First-principles data

| Compound | System | Functional | Remark | Minimum Co–Co bond length [Å] | Longest Co–Co bond length [Å] | Cobalt–fluorine bond distance to the adsorbate [Å] | Cobalt–chlorine bond distance to the adsorbate [Å] |
|---|---|---|---|---|---|---|---|
| uncovered (0001) face of cobalt | surface Co atom (bonded to 9 Co, and to F and Cl of the adsorbate; 0.2 Å above the adsorbate-free surface's top heavy atom) beside reacted ClF3 (split into Cl (on Co) and 3 × F (on Co)), adsorption density 1.19 nm⁻² | r2SCAN+rVV10 | other products may be lower | 2.43 | 2.60 | 2.10 | 2.41 |